Computed values

PET-OMAD-S (machine-learned potential) predicts that W$_2$VMoSi$_8$ (P$\bar{1}$, no. 2) has a bulk modulus K of 202 GPa.

PBE+D3(BJ) predicts that ordered W$_{0.5}$Mo$_{0.5}$SeTe (P$\bar{6}$m2, no. 187) (at a (0001) biaxial strain of +1.2%) has a lattice constant a of 3.416 angstrom and a cell length c of 13.22 angstrom.

PBE+D3(BJ) gives an atomically thin sheet of lead(IV) fluoride (I4/mmm, no. 139) (3-layer) (remark: doubtful) an orientationally averaged effective hole mass (harmonic average) of 5.130 m₀.

MACE-MPA-0 (machine-learned potential) predicts that indium monoiodide (010) (Cmcm, no. 63) (d$_{slab}$ = 18.7 Å) has a surface formation energy of 0.03 J m⁻².